B_Ge at the (111) CTB in cubic Ge (Fd-3m) (q = 0, incl. its charge carrier as under heavy doping, this site minus the bulk site) was studied in HSE06 on r2SCAN geometries (VASP) (remark: not checked against measurements; the cell has little or no gap), where its segregation energy in a hexagonally stacked layer 1.2 Å from the fault centre equals 0.052 eV, its site energy at 2.1 Å from the fault center (cubic stacking) equals 0.008 eV and its site energy at 4.5 Å from the fault center (cubic stacking) equals -0.002 eV.